DFT results

## Au [Fm-3m], N trapped at a vacancy, N next to 3 Au
PBEsol on rescaled r2SCAN geometries results
remark: not checked against measurements
binding energy of interstitial nitrogen to the vacancy excluding ZPE (positive for attraction): 0.27 eV
vacancy trap binding energy for the nitrogen interstitial (attraction positive, r2SCAN ZPVE included): 0.29 eV

## TiB2 [P6/mmm], N trapped at a vacancy of B, N next to 3 B
r2SCAN results
remark: not checked against measurements
binding energy of interstitial nitrogen to the vacancy excluding ZPE (positive for attraction): 4.88 eV
ZPE-corrected binding energy of interstitial nitrogen to the vacancy (positive for attraction): 4.93 eV

## hexagonal AlCTa2 [P6_3/mmc], nitrogen trapped by the aluminum vacancy, N adjacent to 3 Al and 2 Ta
PBEsol on rescaled r2SCAN geometries results
remark: not checked against measurements; a site further from the vacancy may bind it more
binding energy of interstitial nitrogen to the vacancy excluding ZPE (positive for attraction): -0.10 eV
vacancy trap binding energy for the nitrogen interstitial (attraction positive, r2SCAN ZPVE included): -0.10 eV

## cubic CoSi [P2_13], nitrogen trapped by the silicon vacancy, N coordinated by 3 Co
r2SCAN+rVV10 on rescaled r2SCAN geometries results
remark: not checked against measurements
binding energy of interstitial nitrogen to the vacancy excluding ZPE (positive for attraction): 1.81 eV
vacancy trap binding energy for the nitrogen interstitial (attraction positive, r2SCAN ZPVE included): 1.85 eV

## hexagonal CW [P-6m2], nitrogen trapped by the carbon vacancy, N adjacent to 6 W and 2 C
PBEsol on rescaled r2SCAN geometries results
remark: not checked against measurements
binding energy of interstitial nitrogen to the vacancy excluding ZPE (positive for attraction): 7.60 eV
vacancy trap binding energy for the nitrogen interstitial (attraction positive, r2SCAN ZPVE included): 7.67 eV